Simulation summary

We ran GGA-PBEsol on Mo_Ru at the Σ3 (111)[11̄0] STGB in CsCl-type RuAl (one impurity atom per 0.62 nm²) (remark: not checked against measurements; may depend strongly on the coverage; the fracture surfaces are metastable) and found that its Rice-Wang change in work of separation per solute atom, solute at its most stable site on either fracture surface (negative if embrittling) is -1.73 eV.